DFT results

We ran PBEsol on S at the Σ5 (210)[001] symmetric tilt grain boundary in bcc W (one solute atom per 0.90 nm²) (remark: the same calculation in r2SCAN missed its lab check) and found that its segregation energy from a substitutional site in bulk W (negative if bound) (most stable site) is -3.15 eV.